Crystal, Case, Functional, Remark, Initial-state Zn 1s binding-energy shift (relative to its element's mean in the defect-free film) [eV], Initial-state Zn 1s binding-energy shift (relative to the same atom without the defect) [eV]
amorphous InGaZnO4, "Zn atom (bonded to 4 O; 3.41 Å from the defect) at interstitial H (charge -1; as a hydroxyl; nearest metals Zn at 2.3 Å, Ga at 2.5 Å, Zn at 2.8 Å, Ga at 2.9 Å and Ga at 3.2 Å)", r2SCAN, "not checked against measurements; a learned potential made the glass; it may ionize in a larger cell; metals trap two of the electrons, and in HSE06 such forms are almost never as stable as charge +1; includes a lasting rearrangement of the glass; without the cell's charged background, about 0.2 eV higher per unit of positive charge; with the core hole its sign may differ", -0.03, -0.12